Simulation summary

crystal & symmetry & method & result \\
\hline
Yb2Fe12P7 & P-6, No. 174 & r²SCAN & nearest neighbours (Fe–P) 2.25 Å; nearest neighbours (Yb–P) 2.77 Å \\
MgGaF5 & P212121, No. 19 & r²SCAN & electron mass (along a) 0.58 m_e; electron mass (along c) 0.59 m_e; electron mass (along b) 0.59 m_e \\